Calculated properties

At the rev-vdW-DF2 level, an ordered monolayer of the carboxylic acid C11H5F17O2 (R-COOH → RCOO* + ½ H2, R = 1H,1H,2H,2H-perfluorodecyl) on bare WC(0001), ending in W (areal density 2.28 nm⁻², 1-molecule supercell) (remark: this kind of calculation missed its lab check; such tilts were far too large; a carboxylate has bent over, and binds through its carbon too) shows a polar angle of the tail axis measured from the substrate normal of 57 deg.